Calculated properties

Q: What does GGA-PBEsol give for Sc₃HfN₄ [#65]?
A: The resistivity at 300 K of a square wire 8 nm wide is 23.3 μΩ cm.

Q: What does GGA-PBEsol give for LuCuAs2 [P4/nmm]?
A: The resistivity at 300 K of a square wire 8 nm wide is 30.4 μΩ cm.